DFT results

Ti2WCo9 in R3m, neutral Ti-on-Co antisite (site 1 of 3), 36-atom cell, from the pure elements / DFT-HSE06 (remark: doubtful: it includes the strain energy of another functional's geometry) / defect formation energy -0.35 eV
Y2SrBaO5 in Cm / DFT-PBEsol (remark: doubtful) / reciprocal of the direction-averaged inverse hole effective mass 1.379 m_e
SrPb4Se5 in Immm, (010) surface, 6.1 Å film / HSEsol / theoretical energy band gap 1.76 eV
ZnCa in R-3m, Ni dopant on a Zn site, site fraction 1/14 / HSE03 / DOS near E_F (about ±0.4 eV) 0.667 states/eV per atom
Rh6Ti9Ta in P4/mmm, middle dopant–dopant configuration / DFT-PBEsol / DOS near E_F (about ±0.4 eV) 0.910 states/eV per atom / binding energy E_b of the defect pair (negative for attraction) 0.025 eV
CaNiO3 in R-3c, (11-20) surface, 5.3 Å film / BEEF-vdW / DOS near E_F (about ±0.2 eV) 0.352 states/eV per atom
Pd4PtFe5 in P4/mmm / PET-OMat-S (machine-learned potential) / cell volume per atom 13.8 Å³ per atom
Pd14FeNb in P4/mmm / DFT-PBEsol / DOS near E_F (about ±0.4 eV) 1.051 states/eV per atom / DOS spin polarization near E_F -9.25 % / largest local spin magnetic moment μ_spin 3.309 μB